gaseous SiH2(OAc), name: (acetato)dihydridosilicon by ωB97M-V//ωB97X-D3(BJ) (remark: not checked against measurements) → adiabatic electron affinity E_ea 1.79 eV
gaseous tBuCl, name: tert-butyl chloride by B2GP-PLYP-D3(BJ)//ωB97X-D3(BJ) (remark: not checked against measurements) → electron affinity (adiabatic, anion in loosely held pieces) 0.30 eV, vertical detachment energy (VDE) of the anion as a loosely bound fragment complex 3.21 eV
gaseous TaCl4(PH3), name: tetrachloro(phosphine)tantalum by ωB97M-V//ωB97X-D3(BJ) (remark: not checked against measurements) → adiabatic electron affinity E_ea 2.02 eV
gaseous Rh(Me-amd)(cod), name: (1,5-cyclooctadiene)(N,N'-dimethylacetamidinato)rhodium by r2SCAN-D4//ωB97X-D3(BJ) (remark: not checked against measurements; the ion is at best metastable) → adiabatic electron affinity E_ea -0.24 eV, VDE of the anion 0.59 eV
gaseous Hf(OMe)4(OH2), name: aquatetramethoxohafnium by PBE0-D3(BJ)//ωB97X-D3(BJ) (remark: not checked against measurements; more diffuse functions might bind the anion more; the ion is at best metastable) → adiabatic electron affinity E_ea 0.01 eV, VDE of the anion 0.21 eV
gaseous C6H4Br (SMILES Brc1[c]cccc1) by ωB97M-V//ωB97X-D3(BJ) (remark: not checked against measurements) → adiabatic electron affinity E_ea 1.83 eV
gaseous RuF2(OH), name: difluoro(hydroxo)ruthenium by r2SCAN-D4//ωB97X-D3(BJ) (remark: not checked against measurements; a ground state's spin is unsure) → adiabatic electron affinity E_ea 2.14 eV
gaseous V(NH2)2, name: diamidovanadium by B2GP-PLYP-D3(BJ)//ωB97X-D3(BJ) (remark: not checked against measurements; a ground state's spin is unsure; the ion may have a lower form) → adiabatic electron affinity E_ea 0.24 eV, VDE of the anion 0.60 eV
gaseous IrH2, name: iridium dihydride by B2GP-PLYP-D3(BJ)//ωB97X-D3(BJ) (remark: not checked against measurements; a ground state's spin is unsure) → adiabatic electron affinity E_ea 1.02 eV, VDE of the anion 1.01 eV
gaseous Hf(vinyl)(OMe)3, name: trimethoxo(vinyl)hafnium by PBE0-D3(BJ)//ωB97X-D3(BJ) (remark: not checked against measurements; the ion is at best metastable) → adiabatic electron affinity E_ea -0.48 eV, VDE of the anion 0.58 eV
gaseous CF3OCH3, name: methyl trifluoromethyl ether by B2GP-PLYP-D3(BJ)//ωB97X-D3(BJ) (remark: not checked against measurements) → electron affinity (adiabatic, anion in loosely held pieces) 0.58 eV, vertical detachment energy (VDE) of the anion as a loosely bound fragment complex 5.67 eV
gaseous Zr(OMe)3(OH2), name: aquatrimethoxozirconium by ωB97M-V//ωB97X-D3(BJ) (remark: not checked against measurements) → adiabatic electron affinity E_ea 0.22 eV